Calculated properties

Calculations on C-doped GaP (F-43m, 7.7×10²⁰ cm⁻³, 3.12% of Ga sites substituted) (non-SOC calculation, ordered array of neutral impurities, host at its undoped r2SCAN lattice constants) with r²SCAN (remark: not checked against measurements) yield a valence-band shift ΔE_v relative to the undoped crystal, aligned at the host cores of -0.026 eV, a remaining spectral weight at the top of the valence band of 96 %, a C share of the VB edge of 0.4 %, an energy shift of the bottom of the conduction band on doping, with the cores of the host atoms lined up of -0.085 eV, an unfolded spectral weight of the conduction band minimum of 52 % and a C share of the CB edge of 5.7 %.
With TASK on r²SCAN geometries, we obtain for InGaZnO₄ (space group R3m) with 4% Si substitution on the Ga sublattice (4.9×10²⁰ cm⁻³) (non-SOC calculation, crystal with distinct Ga and Zn layers, ordered array of charge-neutral dopants, undoped lattice constants from r2SCAN) (remark: not checked against measurements) a valence-band shift ΔE_v relative to the undoped crystal, aligned at the host cores of -0.024 eV, a remaining spectral weight at the top of the valence band of 96 %, a Si share of the VB edge of 0.0 %, an energy shift of the bottom of the conduction band on doping, with the cores of the host atoms lined up of -0.046 eV, an unfolded spectral weight of the conduction band minimum of 100 % and a Si share of the CB edge of 0.5 %.
With LAK on r²SCAN geometries, we obtain for Sb-substituted InP (F-43m, P-site dopant fraction 6.25%, dopant concentration 1.2×10²¹ cm⁻³) (neutral dopants in a periodic supercell, lattice constants fixed at the undoped r2SCAN+rVV10 values, without SOC) (remark: not checked against measurements) a valence-band shift ΔE_v relative to the undoped crystal, aligned at the host cores of 0.139 eV, a remaining spectral weight at the top of the valence band of 91 %, a Sb share of the VB edge of 14 %, an energy shift of the bottom of the conduction band on doping, with the cores of the host atoms lined up of 0.057 eV, an unfolded spectral weight of the conduction band minimum of 92 % and a Sb share of the CB edge of 1.6 %.
With LAK on r²SCAN geometries, we obtain for Si (Fd-3m) substitutionally doped with 1.5×10²¹ cm⁻³ S (3.12 at.%) (non-SOC calculation, ordered array of neutral impurities, host at its undoped r2SCAN lattice constants) (remark: not checked against measurements; its carriers are neither clearly free nor bound) a valence-band shift ΔE_v relative to the undoped crystal, aligned at the host cores of -0.186 eV, a remaining spectral weight at the top of the valence band of 92 % and a S share of the VB edge of 2.9 %.
Calculations on GaSb (F-43m) with C on 3.12% of the Sb sites (5.5×10²⁰ cm⁻³) (periodic array of neutral dopants, at the undoped r2SCAN+rVV10 lattice, no spin-orbit coupling) with TASK on r²SCAN geometries (remark: not checked against measurements) yield a valence-band shift ΔE_v relative to the undoped crystal, aligned at the host cores of 0.013 eV, a remaining spectral weight at the top of the valence band of 96 % and a C share of the VB edge of 1.1 %.
Calculations on Cl-substituted InAs (F-43m, As-site dopant fraction 6.25%, dopant concentration 1.1×10²¹ cm⁻³) (periodic array of neutral dopants, at the undoped r2SCAN+rVV10 lattice, site symmetry mm2, no spin-orbit coupling) with LAK on r²SCAN geometries (remark: not checked against measurements; the host is distorted throughout the cell) yield a valence-band shift ΔE_v relative to the undoped crystal, aligned at the host cores of -0.112 eV, a remaining spectral weight at the top of the valence band of 79 % and a Cl share of the VB edge of 1.1 %.
Calculations on C-doped AlAs (F-43m, 6.8×10²⁰ cm⁻³, 3.12% of Al sites substituted) (non-SOC calculation, ordered array of neutral impurities, host at its undoped r2SCAN lattice constants) with TASK on r²SCAN geometries (remark: not checked against measurements) yield a valence-band shift ΔE_v relative to the undoped crystal, aligned at the host cores of 0.034 eV, a remaining spectral weight at the top of the valence band of 98 %, a C share of the VB edge of 0.5 %, a VBM exchange splitting ΔE_ex (minority − majority) of 0.018 eV, an energy shift of the bottom of the conduction band on doping, with the cores of the host atoms lined up of -0.028 eV and an unfolded spectral weight of the conduction band minimum of 91 %.
Calculations on SnO2 (P42/mnm) with Te on 4.17% of the Sn sites (1.1×10²¹ cm⁻³) (periodic array of neutral dopants, at the undoped r2SCAN lattice, no spin-orbit coupling) with LAK on r²SCAN geometries (remark: not checked against measurements) yield a valence-band shift ΔE_v relative to the undoped crystal, aligned at the host cores of -0.023 eV, a remaining spectral weight at the top of the valence band of 99 % and a Te share of the VB edge of 0.0 %.